{"compound": "MoPt2-type Pt2V", "space_group": "Immm", "method": "PBE+D3", "magnetic moment per atom [Bohr magnetons per atom]": 0.00}